Simulation summary

[r2SCAN with HSE06's shift] amorphous Si0.06B0.36C0.58 (3.066 g/cc) (remark: a learned potential made the glass; this method failed a lab check: refractive index): RI at 633 nm = 3.144
[DFT-r2SCAN] amorphous Ge43As22Sb5Se30 (remark: a learned potential made the glass): zero-frequency dielectric constant = 18.0
[r2SCAN+rVV10] amorphous ZrO2-Bi2O3-Nb2O5 (26 mol% Bi2O3 and 7.3 mol% Nb2O5, balance ZrO2) (remark: a learned potential made the glass): volumetric mass density = 6.735 g/cc, Young's modulus of elasticity = 87.1 GPa, average cation coordination number = 5.95, bond length (mean) = 2.172 Å, energy of formation = -2.75 eV atom⁻¹
[r2SCAN with HSE06's shift] amorphous Zr0.51Si0.32Hf0.17O2 (remark: a learned potential made the glass): calculated Tauc optical gap = 5.50 eV, RI at 633 nm = 1.933
[r2SCAN with HSE06's shift] amorphous Te64Si21Sb15 (remark: a learned potential made the glass; this method failed a lab check: Tauc gap, between like materials): calculated Tauc optical gap = 1.05 eV
[r2SCAN+rVV10] amorphous La2O3-TiO2 (33.3 mol% La2O3, balance TiO2) (remark: a learned potential made the glass): volumetric mass density = 5.228 g/cc, Young's modulus of elasticity = 93.5 GPa, average cation coordination number = 6.31, bond length (mean) = 2.258 Å, energy of formation = -3.60 eV atom⁻¹
[r2SCAN with HSE06's shift] amorphous S63Si37 (remark: a learned potential made the glass; this method failed a lab check: Tauc gap, between like materials): calculated Tauc optical gap = 3.18 eV
[DFT-r2SCAN] amorphous Mo0.5B0.4N0.1 (remark: a learned potential made the glass): volumetric mass density = 8.057 g/cc, mean coordination number = 10.2, bond length (mean) = 2.469 Å, energy of formation = -0.129 eV atom⁻¹